- TiPd₄Al₃(112̄0) (No. 166), film 4.3 angstroms in thickness: HSE12 mean density of states in a window of roughly ±0.2 eV centred on EF 0.521 states/eV per atom
- ZrS₂Br₂, neutral S_{Br} in a sheet, cell size N_atoms = 30: HISS computed electronic gap between occupied and empty levels 1.447 eV, cell spin magnetic moment 1 Bohr magnetons, largest single-site spin moment (m_max) 0.200 Bohr magnetons
- ScIrCoB₂ (No. 119), neutral V_{Sc}, 25-atom supercell, referenced to the pure elements: r²SCAN energy of formation 4.41 eV
- BaCuCrTe₃(010) (No. 11), film 10.5 angstroms in thickness: r²SCAN largest single-site spin moment (m_max) 3.416 Bohr magnetons
- VS2 (Cmce), sheet, 1 layer: rev-vdW-DF2 magnetic moment per atom 0.29 μB per atom
- Rh3InPbS2 (R-3m), neutral Pb vacancy, 28-atom cell: MN15-L mean density of states in a window of roughly ±0.4 eV centred on EF 0.404 states/eV per atom
- ordered HgAl₀.₅Ga₁.₅Se₂ (No. 8): GGA-PBEsol bulk modulus 20 GPa
- Ir₅CoAl₄(110) (No. 123), film 4.2 angstroms in thickness: r²SCAN (remark: doubtful) vacuum work function 5.03 eV